{"compound": "ZrAuIn", "space_group": "F-43m", "method": "LDA", "formation energy from the elements [eV/atom]": -0.5}